Calculated properties

| compound | symmetry | functional | net magnetic moment [μB per atom] |
|---|---|---|---|
| tetragonal MgCu2CdSb2 | P-4m2 | r2SCAN meta-GGA | 0.00 |
| monoclinic Ca(SCN)2 | C2/c | r2SCAN meta-GGA | 0.00 |